We ran TPSS on Ti₂C (P3̄m1) and found that its density of states within about 0.2 eV of the Fermi level is 0.789 states/eV per atom and its mean Fermi velocity is 2.443 10⁵ m/s.
When ZrTlAl₂ (P4/mmm) is calculated with vdW-DF2, the density of states within about 0.2 eV of the Fermi level is 0.592 states/eV per atom, the shear modulus (Hill average) is 17.46 GPa, the Young's modulus (Hill average) is 48.00 GPa, the elastic constant C11 is 81.16 GPa, the elastic constant C12 is 69.52 GPa and the elastic constant C13 is 44.47 GPa.
When LaAu₆Si₂ (P4/mmm) is calculated with r2SCAN+rVV10, the density of states within about 0.2 eV of the Fermi level is 0.361 states/eV per atom.
We ran PET-OMat-S (machine-learned potential) on CuScSe₂ (P3m1) and found that its volume is 21 Å³/atom.